cubic BaO₃V, [111] axis strained uniaxially by -3% | DFT-PBEsol | volume 12 A^3/atom
Mo₅Zr₃ (space group Im3̄m) | TM | calculated band gap 0.0 eV
AlCo₃Y₂ (space group R3̄m) | MS2 | E_form -0.2 eV per atom
indium(III) antimonide (InSb) (space group C2/m) | DFT-PBEsol | DOS within ~0.2 eV of EF 0.545 states/eV per atom | average Fermi velocity 11.01 10⁵ m/s
S₃SrY₂ (space group P3̄m1), ordered, space group P3̄m1, 33% unlike pairs | DFT-PBEsol | volume 22 A^3/atom
CdSc₂Zr (space group P4/mmm), (001)-plane biaxial strain: +0.75% | PET-OMat-S (machine-learned potential) | E(ε) − E(0) 0.533 meV per atom | ⟨σ∥⟩ (tension positive) 0.508 GPa
AlGeIr₂Mn₂Ti₂ (space group P4̄m2) | PET-OMat-S (machine-learned potential) | modulus of rigidity (Hill average) 108.3 GPa | Young's modulus (Voigt–Reuss–Hill average) 277.4 GPa | single-crystal elastic constant C11 356.4 GPa | single-crystal elastic constant C12 137.5 GPa | single-crystal elastic constant C13 139.7 GPa | single-crystal elastic constant C33 356.0 GPa
BaHfAsPO8 (space group Cm), +1.6% biaxial strain in the (100) plane | mBJ (remark: doubtful) | conduction-band effective mass 1.40 m_e
FeNi₆Sb (space group P4/mmm) | PET-OMat-S (machine-learned potential) | single-crystal elastic constant C44 92.94 GPa | Poisson's ratio (Voigt–Reuss–Hill average) 0.316 | polycrystalline longitudinal sound velocity 5.480 km s⁻¹ | polycrystalline shear wave velocity 2.844 km s⁻¹ | Debye temperature (elastic) 414.1 K
AgAlNiTa (space group F4̄3m) | DFT-HSE06 | incompressibility 161 GPa
Mo₃Nb₃W₂ (space group Immm) | PET-OMat-S (machine-learned potential) | E_form -0.1 eV per atom
Pt₂Pu (space group Fd3̄m) | DFT-PBEsol | incompressibility 187 GPa
Ag₂Li₂S₄Ti (space group Aem2) | MS-B86bl (remark: doubtful: it includes the strain energy of another functional's geometry) | relative energy E_rel (reference: I4̄2m ordering) -27.94 meV per atom
C₂Ge₃ (space group I4̄m2), at a pressure of 6 GPa | vdW-DF-C09 | DOS within ~0.2 eV of EF 0.311 states/eV per atom
AsBGaP (space group R3m), (0001)-plane biaxial strain: +2.4% | DFT-HSE06 (remark: without LO-TO splitting) | maximum zone-center phonon frequency (no LO-TO splitting) 728 cm^-1
M'-lutetium tantalate (space group P2/c) | SCAN | directionally averaged hole effective mass (harmonic mean) 1.981 m_e